Computed values

L12 Ir3Ta (Pm-3m), (001)-oriented single crystal, current direction [100], completely diffuse boundary scattering at the surfaces by r2SCAN + a Boltzmann size-effect model (remark: not checked against measurements; its bulk resistivity comes from a calculation that missed its lab check) -> ρ_film (5 nm, 295 K) 21.1 micro-ohm cm, ρ_film (10 nm, 295 K) 14.9 micro-ohm cm, ρ_film (20 nm, 295 K) 11.4 micro-ohm cm
AlAu2Ti (Fm-3m), (110)-oriented single crystal, current direction [1-10], completely diffuse boundary scattering at the surfaces by RPBE + a Boltzmann size-effect model (remark: not checked against measurements; its bulk resistivity comes from a calculation that missed its lab check; the lattice has imaginary phonons at 295 K in one or more functionals) -> ρ_film (5 nm, 295 K) 64.6 micro-ohm cm, ρ_film (10 nm, 295 K) 57.6 micro-ohm cm, ρ_film (20 nm, 295 K) 54.4 micro-ohm cm
LiIr (P-6m2), (0001) top surface, current along [11-20], single crystal with fully diffuse surfaces by r2SCAN + a Boltzmann size-effect model (remark: not checked against measurements; its bulk resistivity comes from a calculation that missed its lab check) -> ρ_film (5 nm, 295 K) 6.89 micro-ohm cm, ρ_film (10 nm, 295 K) 6.64 micro-ohm cm, ρ_film (20 nm, 295 K) 6.51 micro-ohm cm
Pd5Sr (P6/mmm), (11-20)-oriented single crystal, current direction [0001], completely diffuse boundary scattering at the surfaces by r2SCAN + a Boltzmann size-effect model (remark: not checked against measurements; its bulk resistivity comes from a calculation that missed its lab check) -> ρ_film (5 nm, 295 K) 22.1 micro-ohm cm, ρ_film (10 nm, 295 K) 19.6 micro-ohm cm, ρ_film (20 nm, 295 K) 18.3 micro-ohm cm
In2IrLi (Fm-3m), (001)-oriented single crystal, current in the (001) plane at 90° to [110], completely diffuse boundary scattering at the surfaces by r2SCAN + a Boltzmann size-effect model (remark: not checked against measurements; its bulk resistivity comes from a calculation that missed its lab check) -> ρ_film (5 nm, 295 K) 19.5 micro-ohm cm, ρ_film (10 nm, 295 K) 14.6 micro-ohm cm, ρ_film (20 nm, 295 K) 11.7 micro-ohm cm
ScGe2 (Cmcm), (010) top surface, current in that plane and perpendicular to [001], single crystal with fully diffuse surfaces by r2SCAN + a Boltzmann size-effect model (remark: not checked against measurements; its bulk resistivity comes from a calculation that missed its lab check) -> ρ_film (5 nm, 295 K) 27.3 micro-ohm cm, ρ_film (10 nm, 295 K) 23.3 micro-ohm cm, ρ_film (20 nm, 295 K) 21.2 micro-ohm cm
AlCu2Ti (Fm-3m), orientation-averaged, single crystal, diffuse surface scattering (p = 0) by PBEsol + a Boltzmann size-effect model (remark: not checked against measurements; its bulk resistivity comes from a calculation that missed its lab check) -> ρ_film (5 nm, 295 K) 27.4 micro-ohm cm, ρ_film (10 nm, 295 K) 21.7 micro-ohm cm, ρ_film (20 nm, 295 K) 18.8 micro-ohm cm, ρ_film (50 nm, 295 K) 17.2 micro-ohm cm
AlNi2Sc (Fm-3m), (001)-oriented single crystal, current in the (001) plane at 90° to [110], completely diffuse boundary scattering at the surfaces by r2SCAN + a Boltzmann size-effect model (remark: not checked against measurements; its bulk resistivity comes from a calculation that missed its lab check) -> ρ_film (5 nm, 295 K) 17.4 micro-ohm cm, ρ_film (10 nm, 295 K) 15.5 micro-ohm cm, ρ_film (20 nm, 295 K) 14.5 micro-ohm cm
Ge2LuNi2 (I4/mmm), orientation-averaged, single crystal, diffuse surface scattering (p = 0) by PBEsol + a Boltzmann size-effect model (remark: not checked against measurements; its bulk resistivity comes from a calculation that missed its lab check) -> ρ_film (5 nm, 295 K) 37.1 micro-ohm cm, ρ_film (10 nm, 295 K) 31.2 micro-ohm cm, ρ_film (20 nm, 295 K) 28.1 micro-ohm cm, ρ_film (50 nm, 295 K) 26.4 micro-ohm cm
Be2Re (P63/mmc), orientation-averaged, single crystal, diffuse surface scattering (p = 0) by RPBE + a Boltzmann size-effect model (remark: not checked against measurements; its bulk resistivity comes from a calculation that missed its lab check) -> ρ_film (5 nm, 295 K) 27.2 micro-ohm cm, ρ_film (10 nm, 295 K) 22.1 micro-ohm cm, ρ_film (20 nm, 295 K) 19.6 micro-ohm cm, ρ_film (50 nm, 295 K) 18.1 micro-ohm cm
B2Ta3 (P4/mbm), orientation-averaged, single crystal, diffuse surface scattering (p = 0) by RPBE + a Boltzmann size-effect model (remark: not checked against measurements; its bulk resistivity comes from a calculation that missed its lab check) -> ρ_film (5 nm, 295 K) 25.2 micro-ohm cm, ρ_film (10 nm, 295 K) 18.1 micro-ohm cm, ρ_film (20 nm, 295 K) 14.2 micro-ohm cm, ρ_film (50 nm, 295 K) 11.8 micro-ohm cm
Ti2Rh (I4/mmm), averaged over orientations, single crystal with fully diffuse surfaces by r2SCAN + a Boltzmann size-effect model (remark: not checked against measurements; its bulk resistivity comes from a calculation that missed its lab check) -> ρ_film (5 nm, 295 K) 25.3 micro-ohm cm, ρ_film (10 nm, 295 K) 18.2 micro-ohm cm, ρ_film (20 nm, 295 K) 14.3 micro-ohm cm, ρ_film (50 nm, 295 K) 11.9 micro-ohm cm
Ni4SiY (Cmmm), orientation-averaged, single crystal, fully diffuse surfaces, a < b by r2SCAN + a Boltzmann size-effect model (remark: not checked against measurements; its bulk resistivity comes from a calculation that missed its lab check) -> ρ_film (5 nm, 295 K) 26.9 micro-ohm cm, ρ_film (10 nm, 295 K) 21.1 micro-ohm cm, ρ_film (20 nm, 295 K) 18.1 micro-ohm cm, ρ_film (50 nm, 295 K) 16.3 micro-ohm cm
Cu3Au-type Ir3Sc, (111)-oriented single crystal, current direction [10-1], completely diffuse boundary scattering at the surfaces by r2SCAN + a Boltzmann size-effect model (remark: not checked against measurements; its bulk resistivity comes from a calculation that missed its lab check) -> ρ_film (5 nm, 295 K) 27.7 micro-ohm cm, ρ_film (10 nm, 295 K) 24.4 micro-ohm cm, ρ_film (20 nm, 295 K) 22.7 micro-ohm cm
Zr4Al3 (P6/mmm), (11-20) top surface, current in that plane and perpendicular to [0001], single crystal with fully diffuse surfaces by r2SCAN + a Boltzmann size-effect model (remark: not checked against measurements; its bulk resistivity comes from a calculation that missed its lab check) -> ρ_film (5 nm, 295 K) 50.7 micro-ohm cm, ρ_film (10 nm, 295 K) 40.7 micro-ohm cm, ρ_film (20 nm, 295 K) 35.2 micro-ohm cm
Al5W (P6322), orientation-averaged, single crystal, diffuse surface scattering (p = 0) by r2SCAN + spin-orbit coupling + a Boltzmann size-effect model (remark: not checked against measurements; its bulk resistivity comes from a calculation that missed its lab check) -> ρ_film (5 nm, 295 K) 33.3 micro-ohm cm, ρ_film (10 nm, 295 K) 23.0 micro-ohm cm, ρ_film (20 nm, 295 K) 17.2 micro-ohm cm, ρ_film (50 nm, 295 K) 13.5 micro-ohm cm